DFT results

compound	symmetry	case	functional	theoretical smallest direct gap [eV]
rhombohedral Al2InBAs4(11-20)	R3m, No. 160	3.9 Å thick	HSE06	2.354